1. Pb3SnSe2S2 (Pmm2), 1 + 1 superlattice: r2SCAN energy of formation -0.6 eV per atom
2. SrCsSb (P4/nmm, No. 129): mBEEF (remark: doubtful: it includes the strain energy of another functional's geometry) energy of formation -0.9 eV per atom
3. Al4Ni2ScLu (C2/m, No. 12), SL with (m, n) = (2, 2): SevenNet-l3i5 (machine-learned potential) energy of formation -0.7 eV per atom
4. GaNiAuPt (P4/mmm, No. 123), SL with (m, n) = (2, 2): SevenNet-l3i5 (machine-learned potential) energy of formation -0.3 eV per atom
5. InCuSeS (Pmm2, No. 25), SL with (m, n) = (3, 3): BEEF-vdW energy of formation -0.5 eV per atom
6. TaAs2 (C2/m, No. 12): LAK energy of formation -0.4 eV per atom
7. anti-CdI2-type Ti2O (P-3m1, No. 164): BEEF-vdW energy of formation -1.8 eV per atom
8. Ir3Sn (Pm-3m): PBEsol energy of formation 0.0 eV per atom
9. PtNiPd2Si2 (Pmm2, No. 25), SL with (m, n) = (3, 3): MACE-MPA-0 (machine-learned potential) energy of formation -0.6 eV per atom
10. TiCoSi (Pnma): optPBE-vdW (remark: doubtful: it includes the strain energy of another functional's geometry) energy of formation -0.8 eV per atom
11. Na4SiGeO6 (Cm), 1 + 1 superlattice: r2SCAN+rVV10 energy of formation -2.3 eV per atom
12. Sn2Pd3Ni3 (P21/m, No. 11), SL with (m, n) = (2, 2): r2SCAN energy of formation -0.3 eV per atom
13. NaCuMnTeSe (P3m1), 3 + 3 superlattice: SevenNet-0 (machine-learned potential) energy of formation -0.5 eV per atom
14. In4Sr3BaAs2P2 (I4mm, No. 107), SL with (m, n) = (1, 1): SCAN+rVV10 (remark: doubtful: it includes the strain energy of another functional's geometry) energy of formation -0.8 eV per atom
15. Hf6PtPd (Pm-3): LDA (remark: doubtful: it includes the strain energy of another functional's geometry) energy of formation -0.4 eV per atom
16. VSnO4 (P-421m), 2 + 2 superlattice: LAK (remark: doubtful: it includes the strain energy of another functional's geometry) energy of formation -2.4 eV per atom